First-principles data

1. AuPd5 (Cmmm): DFT-PBEsol N(E) within ~0.2 eV of E_F 1.789 states/eV per atom
2. PtNi4Co3 (P2/m): DFT-r2SCAN N(E) within ~0.2 eV of E_F 0.860 states/eV per atom, spin polarisation in the vicinity of the Fermi level -67.91 %, largest single-site spin moment (m_max) 2.026 μ_B
3. Cu3Pt (Pmm2), -3% uniaxial strain along [010]: DFT-HSE06 N(E) within ~0.2 eV of E_F 0.210 states/eV per atom, mean Fermi velocity ⟨v_F⟩ 10.17 10⁵ m/s
4. PdPt4MgSb (P4/mmm): HSEsol N(E) within ~0.2 eV of E_F 0.247 states/eV per atom